First-principles data

HSE run on MoNi5 [Cmmm], (100) surface, 7.1 Å film finished: vacuum work function = 4.7 eV
HSE run on Ti4ZnGeC2 [P-6m2], (11-20) surface, 4.6 Å film finished: vacuum work function = 3.4 eV
GGA-PBEsol run on Ir [P63/mmc], (0001) facet, 6.6 Å film finished: vacuum work function = 5.8 eV; vs experiment: Ir (fcc, Fm-3m): work function = 5.27 eV
vdW-DF-cx run on Sc2SbS [Pnma], (001) facet, 19.6 Å film finished: vacuum work function = 1.6 eV
HSE run on Ti3Sb (titanium antimonide) [I4/mcm], (101) facet, 7.0 Å film finished: vacuum work function = 3.6 eV
HSE run on Hf4InC2As [P-6m2], (11-20) facet, 6.7 Å film finished: vacuum work function = 3.5 eV
GGA-PBEsol run on MgIr2O6 (magnesium iridium oxide) [P42/mnm], (001) facet, 13.9 Å film finished: vacuum work function = 5.8 eV
LDA run on TaPd intermetallic [P4/nmm], (110) facet, 11.6 Å film finished: vacuum work function = 4.9 eV
r²SCAN run on Ru3PtAl4 intermetallic [R-3m], (11-20) facet, 8.4 Å film finished: vacuum work function = 4.8 eV
r²SCAN run on ScHf4Rh5 intermetallic [P4/mmm], (101) facet, 9.5 Å film finished: vacuum work function = 3.7 eV
r²SCAN run on Sr2Cu3Al6 intermetallic [P-62m], (10-10) facet, 6.7 Å film finished: vacuum work function = 3.2 eV
r²SCAN run on HfCoAl intermetallic [P-62m], (10-10) facet, 5.9 Å film finished: vacuum work function = 3.6 eV
BEEF-vdW run on TaV2Co5 intermetallic [I4/mmm], (100) facet, 9.0 Å film finished: vacuum work function = 4.7 eV
r2SCAN+rVV10 run on WNi2Cu intermetallic [P4/mmm], (110) facet, 3.8 Å film finished: vacuum work function = 4.7 eV
GGA-PBEsol run on TiZn3 intermetallic, (0001)-oriented film, about 8 Å thick finished: vacuum work function = 4.1 eV
GGA-PBEsol run on Ti2Cr2C3 (titanium chromium carbide) [C2/m], (001) facet, 4.8 Å film finished: vacuum work function = 4.3 eV
LDA run on AuSb (gold antimonide) [Fm-3m], (110) facet, 4.0 Å film finished: vacuum work function = 4.6 eV
r²SCAN run on WCo2Ni intermetallic, (100)-oriented film, about 9 Å thick ({110} on the underlying tetragonal axes), with Pt for the outermost Co finished: vacuum work function = 5.3 eV
HSEsol run on TiIrGe (titanium iridium germanide) [P-6m2], (11-20) facet, 10.6 Å film finished: vacuum work function = 4.7 eV
GGA-PBEsol run on MoMn2Al, (110) film, about 8 Å thick, with In for the outermost Al finished: vacuum work function = 4.6 eV
r²SCAN run on Ca2BiS [R-3m], (11-20) surface, 8.0 Å film finished: vacuum work function = 3.4 eV
r²SCAN run on Y3Ni intermetallic [Pnma], (100) facet, 10.2 Å film finished: vacuum work function = 2.7 eV
GGA-PBEsol run on BaAuNiSn2 [P4/nmm], (100) surface, 7.0 Å film finished: vacuum work function = 3.5 eV
LDA run on WReTe4 (tungsten rhenium telluride) [P-1], 2D form, 1 layer (remark: doubtful) finished: vacuum work function = 4.6 eV